Q: What does PBEsol give for TiMoC (R-3m, no. 166)?
A: The formation enthalpy is -0.48 eV atom⁻¹.

Task: estimate the HSE06 result for Sc2HfVO (P4/mmm, no. 123) (keeping the Sc2HfNbO lattice).
Answer: total magnetic moment per atom 0.48 μB/atom

Task: estimate the r2SCAN+rVV10 result for NbNiAl2 (Pmmn) (remark: doubtful: it includes the strain energy of another functional's geometry).
Answer: formation enthalpy -0.40 eV atom⁻¹

Q: What does HSE06 give for spinel magnesium indium selenide (remark: without LO-TO splitting)?
A: The top zone-centre optical mode is 255 1/cm.

Task: estimate the r2SCAN0 result for cubic boron arsenide (+2.25% shear deformation between [110] and [001]).
Answer: calculated E_g 2.52 eV
Measurements on unstrained BAs (zincblende, F-43m) find a band gap of 1.82 eV.

Q: What does PBEsol give for M'-gadolinium tantalate?
A: The calculated E_g is 3.46 eV.

Q: What does r2SCAN give for BaAg2SnS2Se2 (C2, no. 5) (ε_biax = +2% in the (001) plane)?
A: The E_strained − E_unstrained is 3.236 meV atom⁻¹ and the avg. in-plane stress (+ = tension) is 0.933 GPa.

Task: estimate the PBEsol result for GaS (Pnnm) (remark: without LO-TO splitting).
Answer: top zone-centre optical mode 389 1/cm
Experiment gives GaS (β, P63/mmc) a highest zone-centre phonon of 360.6 cm⁻¹ (single crystal, 298 K, A1g, highest Raman-active mode, Raman scattering).

Task: estimate the r2SCAN result for CdZn5S6 (R3m, no. 160).
Answer: wavenumber of the lowest-lying optical phonon at the Brillouin zone centre (negative if imaginary) 34.60 1/cm, Tr(κ_L)/3 at 300 K 12.49 W/m-K, in-plane (⊥ c) lattice thermal conductivity at 300 K 14.16 W/m-K, lattice contribution to the c-axis thermal conductivity at 300 K 9.147 W/m-K and isotopically pure lattice thermal conductivity κ_pure at 300 K, averaged over x, y and z 13.24 W/m-K

Q: What does PET-OMAD-S (machine-learned potential) give for MgCdZnSe3 (P63mc, no. 186)?
A: The wavenumber of the lowest-lying optical phonon at the Brillouin zone centre (negative if imaginary) is 20.90 1/cm, the Tr(κ_L)/3 at 300 K is 5.088 W/m-K, the in-plane (⊥ c) lattice thermal conductivity at 300 K is 5.497 W/m-K, the lattice contribution to the c-axis thermal conductivity at 300 K is 4.268 W/m-K and the isotopically pure lattice thermal conductivity κ_pure at 300 K, averaged over x, y and z is 5.259 W/m-K.

Task: estimate the MACE-MPA-0 (machine-learned potential) result for Ba4Si3O10 (I4/mmm, no. 139).
Answer: mean atomic volume 12.6 Å3/atom

Task: estimate the HSE06 result for CsKS (P42/mmc, no. 131).
Answer: calculated smallest direct gap 2.851 eV